Computed values

Crystal & Space group & Theory & Remark & Bulk modulus [GPa] & experiment \\
\hline
Ti2Au2AlIn & P-4m2, #115 & PET-OMat-S (machine-learned potential) & - & 106 & - \\
AlInN2 & P3m1 & GGA-PBEsol & - & 162 & - \\
Al2TeSe & P63mc & rev-vdW-DF2 & - & 27 & - \\
HfIrNi & Cmcm & r2SCAN meta-GGA & - & 216 & - \\
CaF2-type cobalt disilicide & - & GFN1-xTB (tight binding) & - & 173 & CoSi2 (Fm-3m): bulk modulus = 158 GPa (298 K, 660 Å film on Si(100), from fitted C11 and C12, Brillouin scattering) \\
MgFe2B2 & I4/mmm, #139 & MACE-MPA-0 (machine-learned potential) & not the ground state & 140 & - \\
BaAgSeF & P4/nmm, #129 & r2SCAN meta-GGA & - & 53 & - \\
Ti2NbGa2 & P4/mbm, #127 & GGA-PBEsol & - & 143 & - \\
BaAg2 & Cmmm, #65 & r2SCAN meta-GGA & - & 37 & - \\
Mg2CdZn2Se5 & I-4m2, #119 & GGA-PBEsol & - & 55 & - \\
CdSnP2 & Amm2 & SevenNet-0 (machine-learned potential) & - & 49 & - \\
Sr2Bi2O7 & Imma, #74 & SevenNet-0 (machine-learned potential) & - & 97 & - \\
Mo8Co & I4/mmm, #139 & SevenNet-0 (machine-learned potential) & - & 248 & - \\
1T-platinum(IV) sulfide & - & rev-vdW-DF2 & - & 52 & - \\
YSc2SiC & P4/mmm, #123 & MACE-MPA-0 (machine-learned potential) & - & 97 & - \\
Cu2Ge & Fm-3m, #225 & r2SCAN meta-GGA & - & 113 & - \\